IrRhGe4 (Fddd), In substituting for Ge, 1 in 16 / PBEsol / mean density of states in a window of roughly ±0.4 eV centred on EF: 0.432 states/eV per atom